Simulation summary

PBEsol+DMFT run on FeNiGa₆ (No. 31) finished: largest lasting moment of a d shell in the paramagnet = 0.167 μB, largest instantaneous moment of a d shell = 1.646 μB, mass enhancement of the quasiparticles = 1.174
PBEsol+DMFT run on Sc₄Zr₃TiCo₈ (No. 221) finished: largest lasting moment of a d shell in the paramagnet = 0.329 μB, largest instantaneous moment of a d shell = 1.617 μB, mass enhancement of the quasiparticles = 1.519